Calculated properties

Within PBEsol, CuTaW2 in P4mm is found to have an elastic constant C$_{13}$ of 189.5 GPa, an elastic constant C$_{33}$ of 359.4 GPa, an elastic constant C$_{44}$ of 112.8 GPa, a free-carrier plasma energy averaged over all directions of 3.878 eV, a Drude ħω_p (ab-plane component) of 3.868 eV and a c-axis Drude plasma frequency of 3.899 eV.
hexagonal WVN$_2$ in P$\bar{6}$m2 was studied in PBEsol, where its elastic constant C$_{13}$ equals 192.4 GPa, its elastic constant C$_{33}$ equals 852.2 GPa, its elastic constant C$_{44}$ equals 203.9 GPa, its polycrystalline Poisson's ratio ν (Hill average) equals 0.235, its longitudinal sound velocity v$_l$ (polycrystalline) equals 7.719 km/s and its transverse elastic wave velocity in the polycrystal equals 4.541 km/s.
hcp Y in P63/mmc (at 2 GPa) was studied in PBEsol, where its elastic constant C$_{13}$ equals 29.94 GPa, its elastic constant C$_{33}$ equals 92.57 GPa, its elastic constant C$_{44}$ equals 25.97 GPa, its polycrystalline Poisson's ratio ν (Hill average) equals 0.261, its longitudinal sound velocity v$_l$ (polycrystalline) equals 4.101 km/s and its transverse elastic wave velocity in the polycrystal equals 2.331 km/s. In experiments on Y (P63/mmc) at ambient pressure, the Poisson's ratio is 0.243 (298 K) and the longitudinal speed of sound is 4.38 km/s. In experiments on Y (hcp, P63/mmc) at ambient pressure, the C13 is 21 GPa (single crystal, 350 K) and the C33 is 76.9 GPa (single crystal, 300 K). In experiments on Y (hexagonal, P63/mmc) at ambient pressure, the C44 is 24.3 GPa (single crystal, 298 K). In experiments on Y (α, P63/mmc) at ambient pressure, the transverse speed of sound is 2420 m/s.
hexagonal KSnP in P6$_3$mc was studied in PBEsol, where its elastic constant C$_{13}$ equals 15.86 GPa, its elastic constant C$_{33}$ equals 47.46 GPa, its elastic constant C$_{44}$ equals 17.04 GPa, its polycrystalline Poisson's ratio ν (Hill average) equals 0.237, its longitudinal sound velocity v$_l$ (polycrystalline) equals 4.004 km/s and its transverse elastic wave velocity in the polycrystal equals 2.352 km/s.
Within PBEsol, tetragonal RuNiSi$_2$ in P4/mmm is found to have an elastic constant C$_{13}$ of 181.3 GPa, an elastic constant C$_{33}$ of 357.1 GPa, an elastic constant C$_{44}$ of 86.68 GPa, a polycrystalline Poisson's ratio ν (Hill average) of 0.347, a longitudinal sound velocity v$_l$ (polycrystalline) of 6.699 km/s and a transverse elastic wave velocity in the polycrystal of 3.239 km/s.
rhombohedral digallium trisulfide in R$\bar{3}$c was studied in PBEsol, where its elastic constant C$_{13}$ equals 54.41 GPa, its elastic constant C$_{33}$ equals 157.4 GPa, its elastic constant C$_{44}$ equals 21.26 GPa, its polycrystalline Poisson's ratio ν (Hill average) equals 0.350, its longitudinal sound velocity v$_l$ (polycrystalline) equals 5.595 km/s and its transverse elastic wave velocity in the polycrystal equals 2.687 km/s.
rhombohedral InScAl$_2$N$_4$ in R$\bar{3}$m was studied in PBEsol, where its elastic constant C$_{13}$ equals 93.39 GPa, its elastic constant C$_{33}$ equals 491.3 GPa, its elastic constant C$_{44}$ equals 132.9 GPa, its polycrystalline Poisson's ratio ν (Hill average) equals 0.229, its longitudinal sound velocity v$_l$ (polycrystalline) equals 8.699 km/s and its transverse elastic wave velocity in the polycrystal equals 5.159 km/s.
Within PBEsol, NiAgRu2 in P4/mmm is found to have an elastic constant C$_{13}$ of 195.4 GPa, an elastic constant C$_{33}$ of 285.8 GPa, an elastic constant C$_{44}$ of 131.1 GPa, a free-carrier plasma energy averaged over all directions of 6.417 eV, a Drude ħω_p (ab-plane component) of 7.058 eV and a c-axis Drude plasma frequency of 4.892 eV.